First-principles data

Task: estimate the r2SCAN result for hexagonal Ca₃PdAl₃Ge₂ (No. 189).
Answer: E_f -0.7 eV atom⁻¹

Q: What does r2SCAN+rVV10 give for monoclinic RhZrTe₂ (No. 14)?
A: The E_f is -0.8 eV atom⁻¹.

Task: estimate the r2SCAN+rVV10 result for InPuCl5 (C2/c).
Answer: E_f -1.8 eV atom⁻¹

Task: estimate the r2SCAN result for triclinic K₄SnSb₂F₁₄ (No. 2).
Answer: E_f -2.9 eV atom⁻¹